Crystal, Symmetry, Case, Functional, Remark, Result
α-cristobalite SiO2(101) with 4.9 single silanols per nm², -, "band of the Si-H stretch of SiH bonded to two N and O (one mode per cell) at the reacting site after the step O-SiMe3* + SiH(NMe2)3 → O-SiH(NMe2)2* + SiMe3(NMe2) (earlier: SiMe3(NMe2) binds at O-H and loses NMe2 as HNMe2), 1.6 nm² cell", rev-vdW-DF2, the product may have lower forms, avg. bond length (stretching bonds) 1.486 Å
amorphous phase of Si4O5N2, -, "reaction Si-O + HCl → Si-Cl + H-O of one molecule with one Si-O bond, at one 1.64 Å bond picked for a low transition state and for a low product, with the attacked Si bonded to 3 O and 1 N, and the leaving O to 2 Si at an angle of 94° to the bond, with the molecule beside it, before it reacts", r²SCAN+rVV10, a learned potential made the glass, separation between the Si under attack and the departing O 1.64 Å; separation between the Si under attack and the incoming molecule's Cl 3.96 Å; Cl(molecule)–H(transferred) distance 1.30 Å; d(O_leaving–H_transferred) 3.90 Å
rhombohedral (R3m) InGaZnO4 in which 6.25% of the Zn is replaced by Pb ([Pb] = 7.7×10²⁰ cm⁻³), -, "crystal with Ga and Zn in separate layers, periodic array of neutral dopants, at the undoped r2SCAN lattice, site symmetry m, no spin-orbit coupling", DFT (r2SCAN), not checked against measurements; the conduction band edge is ill-defined, shift of the lowest split CBM level upon doping -0.773 eV; fraction of conduction-band-edge spectral weight in the lowest of the split levels 39 %; doping-induced energy shift of the second level from the bottom of the split CB edge manifold 0.391 eV; spectral weight of the first excited sublevel of the split conduction band minimum (CBM) 60 %
aqueous cleavage of the Si-O bond of Si(OH)3-OGe(OH)3 (a cluster model of SiGe's oxide) by HF with HCl, -, "3 further explicit waters, etchant at 1 mol/L, its parts already together, associative path", ωB97M-V/C-PCM//B3LYP-D4, this method missed its lab check, Gibbs free energy barrier at 25 °C (largest rise from the reactants or any preceding minimum) 60.5 kJ/mol; lg(k/s⁻¹) per bond from Eyring theory at 25 °C and c(preassociated etchant) = 1 mol/L 2.2
"Ge(100)-p(2×2) + 3.1 S/nm², adsorbed on the bare buckled-dimer surface", -, 1.28 nm² cell, r²SCAN+rVV10, "a rebuilt layer, which a real surface needn't reach", "q_S from Bader charge analysis, averaged over added S with 2 Ge in the first coordination shell -0.77 e; mean S-Ge bond distance for added S coordinated to 2 Ge 2.372 Å"
titanium disilicide, Fddd, "isolated [100] nanowire with a diameter of 2.03 nm, made, with a the shortest axis and c the longest, 111 atoms per repeat, as Ti37Si74", PBEsol on rescaled r²SCAN geometries, -, Fermi-level DOS per atom 0.509 states/(eV atom)
"orthorhombic Hf0.5Zr0.5O2 (space group Pbca, antipolar)", -, "clamped to the polar phase's (101) plane at -2% biaxial strain, in its own lowest orientation, one quasi-random Hf16Zr16O64 cell", r²SCAN+rVV10, not checked against measurements, energy referenced to the polar Pca21 film -26.5 meV per formula unit
amorphous Ga-Zn-O with Ga:Zn = 1:2, -, "O atom (of a hydroxyl; neighbours Ga at 1.94 Å (which has 4 O), Zn at 2.04 Å (4 O), Zn at 2.10 Å (4 O); H at 0.983 Å; 0.98 Å from the defect) at interstitial H (charge -1; as a hydroxyl; nearest metals Ga at 2.3 Å, Zn at 2.4 Å, Zn at 2.6 Å, Zn at 2.7 Å and Zn at 3.0 Å)", HSE06 ΔSCF on r²SCAN geometries, "a learned potential made the glass; metals trap two of the electrons, and in HSE06 such forms are almost never as stable as charge +1; includes a lasting rearrangement of the glass; without the cell's charged background, about 0.2 eV higher per unit of positive charge", O 1s binding energy relative to the average for oxygen in the defect-free film 2.43 eV
transition state of the gas-phase protolysis TaH2Cp2I + HI → TaHCp2I2 + H2, -, singlet path, ωB97X-D3(BJ), -, magnitude of the imaginary vibrational frequency 251 cm⁻¹; net Hirshfeld charge on the first reactant moiety 0.64 e
hydroxylated anatase TiO2(001) slab with 4.7 terminally bound OH per nm² of surface, -, "Si atom (bonded to 4 F, and to O of the surface) of intact adsorbed SiF4, coverage 0.78 per nm²", r²SCAN ΔSCF on r²SCAN+rVV10 geometries, not checked against measurements; the real surface's full reconstruction is left out, silicon 2p3/2 core-electron binding energy shift (ΔCEBE) from Si bonded to 4 F in gaseous SiF4 -2.51 eV; initial-state contribution to the Si 2p3/2 core-level shift relative to Si bonded to 4 F in gas-phase SiF4 -0.37 eV; screening contribution to the Si 2p3/2 binding energy shift with respect to Si bound to 4 F atoms in gaseous SiF4 -2.14 eV
amorphous In-Zn oxide (In:Zn = 2:1), -, "O atom (bonded to 3 In and 1 Zn at 2.02 to 2.34 Å), defect-free, quenched sample 6", HSE06 on r²SCAN geometries, such values missed their lab check; a learned potential made the glass, ¹⁷O quadrupolar coupling constant C_Q 5.34 MHz
cyclo[CH2CHCHCHCHCH] adsorbed on Ru/Si-terminated CsCl-type RuSi(110) precovered with 14.4 Si per nm², -, 0.97 nm² cell, RPBE//rev-vdW-DF2, the same calculation in rev-vdW-DF2 missed its lab check on clean surfaces, E_form using CH4 gas and H2 gas as references 7.52 eV; coverage-induced change in adsorption energy from the clean surface (positive if weaker) -0.11 eV